## Ca3MgPd8 in Cm, neutral C interstitial, 36-atom cell, from the pure elements
r²SCAN results
remark: doubtful
defect formation enthalpy ΔH_f: 1.92 eV

## RhAlCl6, Co_Rh center in a sheet, 1 in 4
PET-OMat-S (machine-learned potential) results
substitution energy E_sub: 0.14 eV